amorphous InGaZnO4 (a-InGaZnO4), Ga atom (bonded to 4 O; 3.51 Å from the defect) at an O vacancy (charge +2; the missing O was bonded to 1 Ga and 2 Zn; nearest metals Zn at 2.6 Å, Zn at 2.8 Å, Zn at 2.9 Å, Ga at 2.9 Å and Ga at 3.5 Å)
functional: LAK on r2SCAN geometries
remark: such values missed their lab check; a learned potential made the glass; the sign means little, as η is near 1
nuclear quadrupole coupling constant C_Q of ⁷¹Ga: -22.2 MHz